Calculated properties

CoNi4Si10 in Immm (-3% biaxial strain in the (100) plane) was studied in AM05, where its density of states within about 0.4 eV of the Fermi level equals 0.202 states/eV per atom.
PtNiSi in F-43m (at 20 GPa) was studied in DFT-r2SCAN, where its volume equals 13.2 Å³/atom.
Zn6S5Te in Cm was studied in DFT-PBE, where its shortest distance from Zn to its first shell of neighbours equals 2.326 Å and its longest distance from Zn to its first shell of neighbours equals 2.606 Å.
Within PET-OMat-S (machine-learned potential), forsterite (Mg2SiO4) in Pnma (-4.5% uniaxial strain along [100]) is found to have an energy relative to the unstrained cell of 11.40 meV/atom and a uniaxial stress, positive in tension of -7.621 GPa.